Simulation summary

compound & theory & remark & result \\
\hline
PdSb/a-HfO2 interface & DFT (r2SCAN) & a learned potential made the glass & vacuum work function of the separated metal slab 4.570 eV; unrelaxed work of adhesion 0.212 J m-2 \\
Zr3In on amorphous ZrO2 & DFT (r2SCAN) & a learned potential made the glass & vacuum work function of the separated metal slab 3.505 eV; unrelaxed work of adhesion 3.570 J m-2 \\
crystalline HfWC2 on amorphous HfO2 with 4.5 O/nm² between them & DFT (r2SCAN) & a learned potential made the glass & vacuum work function of the separated metal slab 5.077 eV \\
Ta3Co/a-ZrO2 interface & DFT (r2SCAN) & a learned potential made the glass & vacuum work function of the separated metal slab 4.076 eV; unrelaxed work of adhesion 3.924 J m-2 \\
NbTi on amorphous HfO2 & DFT (r2SCAN) & a learned potential made the glass & vacuum work function of the separated metal slab 3.698 eV; unrelaxed work of adhesion 3.885 J m-2 \\
PbZn on amorphous Al2O3 & DFT (r2SCAN) & a learned potential made the glass & vacuum work function of the separated metal slab 3.849 eV; unrelaxed work of adhesion 0.364 J m-2 \\
TaW/a-HfO2 interface & DFT (r2SCAN) & a learned potential made the glass & vacuum work function of the separated metal slab 4.076 eV; unrelaxed work of adhesion 3.502 J m-2 \\
crystalline Rh3Cr/a-HfO2 interface, interfacial oxygen 7 nm⁻² & DFT (r2SCAN) & a learned potential made the glass & vacuum work function of the separated metal slab 6.041 eV; unrelaxed work of adhesion 2.009 J m-2 \\
crystalline Ti3WC4 on amorphous ZrO2 with 2 O/nm² between them & DFT (r2SCAN) & a learned potential made the glass & vacuum work function of the separated metal slab 5.295 eV; unrelaxed work of adhesion 3.088 J m-2 \\
largely disordered Pb3Ir/a-Al2O3 interface, interfacial oxygen 2 nm⁻² & DFT (r2SCAN) & a learned potential made the glass & vacuum work function of the separated metal slab 4.052 eV; unrelaxed work of adhesion 0.980 J m-2 \\
crystalline Tc3Ag/a-Al2O3 interface, interfacial oxygen 4.5 nm⁻² & DFT (r2SCAN) & a learned potential made the glass & vacuum work function of the separated metal slab 5.148 eV; unrelaxed work of adhesion 1.980 J m-2 \\
W3Rh/a-HfSiO4 interface & DFT (r2SCAN) & a learned potential made the glass & vacuum work function of the separated metal slab 4.308 eV; unrelaxed work of adhesion 1.732 J m-2 \\